Computed values

## OH-terminated α-Al2O3(0001) with a bridging OH density of 15.3 nm⁻², ordered monolayer of the silanetriol C10H7F17O3Si (O-H* + R-Si(OH)3 → O-Si(OH)2R* + H2O, R = 1H,1H,2H,2H-perfluorodecyl), 3.41 molecules per nm², 2 per cell
BEEF-vdW on rev-vdW-DF2 geometries results
remark: this kind of calculation missed its lab check; such changes were mostly too negative; the silanes aren't cross-linked
change in work function on coating (the step in the vacuum level, with no band bending): 1.74 eV

## adsorbate-free monoclinic HfO2(001) surface, ordered monolayer of the thiol C10H5F17S (R-SH → RS* + H*, R = 1H,1H,2H,2H-perfluorodecyl, H* on a surface anion), 1.9 molecules per nm², 1 per cell
optB88-vdW on rev-vdW-DF2 geometries results
remark: this kind of calculation missed its lab check; such changes were mostly too negative
change in work function on coating (the step in the vacuum level, with no band bending): -0.29 eV

## pristine (110) facet of Mo, ordered monolayer of the thiol C6H6S (R-SH → RS* + ½ H2, R = phenyl), 4.77 molecules per nm², 2 per cell
rev-vdW-DF2 results
remark: this kind of calculation missed its lab check; such changes were mostly too negative
change in work function on coating: -1.74 eV

## pristine (100) facet of Cu, ordered monolayer of the phosphonic acid C10H6F17O3P (R-PO(OH)2 → RPO3* + H2, R = 1H,1H,2H,2H-perfluorodecyl), 2.25 molecules per nm², 1 per cell
optB88-vdW on rev-vdW-DF2 geometries results
remark: this kind of calculation missed its lab check; such changes were mostly too negative; noisy by about 0.05 eV
change in work function on coating: 1.44 eV

## bare (101) surface of anatase TiO2, ordered monolayer of the thiol C11H22S (R-SH → RS* + H*, R = undec-10-enyl, H* on a surface anion), 5.17 molecules per nm², 2 per cell
optB88-vdW on rev-vdW-DF2 geometries results
remark: this kind of calculation missed its lab check; such changes were mostly too negative; protons moved, so the layer isn't quite the equation's product
change in work function on coating (the step in the vacuum level, with no band bending): -1.07 eV

## adsorbate-free monoclinic WO3(001) surface, ordered monolayer of the thiol C18H38S (R-SH → RS* + H*, R = octadecyl, H* on a surface anion), 3.69 molecules per nm², 2 per cell
BEEF-vdW on rev-vdW-DF2 geometries results
remark: this kind of calculation missed its lab check; such changes were mostly too negative; protons moved, so the layer isn't quite the equation's product
change in work function on coating (the step in the vacuum level, with no band bending): -1.83 eV

## bare Ru(0001), ordered monolayer of the carboxylic acid C12H24O3 (R-COOH → RCOO* + ½ H2, R = 11-hydroxyundecyl), 4.54 molecules per nm², 2 per cell
BEEF-vdW on rev-vdW-DF2 geometries results
remark: this kind of calculation missed its lab check; such changes were mostly too negative
change in work function on coating: -1.66 eV

## pristine (0001) facet of Co, ordered monolayer of the phosphonic acid C6H7O3P (R-PO(OH)2 → RPO3* + H2, R = phenyl), 3.17 molecules per nm², 1 per cell
BEEF-vdW on rev-vdW-DF2 geometries results
remark: this kind of calculation missed its lab check; such changes were mostly too negative
change in work function on coating: -1.43 eV